crystal	functional	remark	distance to the nearest Mo atom (at its lowest site) [Å]	height above the clean surface's outermost atom (at its lowest site) [Å]	Bader charge (at its lowest site) [e]	magnitude of its Hirshfeld spin moment (at its lowest site) [μB]
single adatom of W on Mo(110) with one quarter of its top-layer sites taken by Ag	r2SCAN+rVV10	the adatom is metastable, as it's lower once it enters or rearranges the surface; the added element's arrangement is assumed	2.39	1.32	-0.10	0.00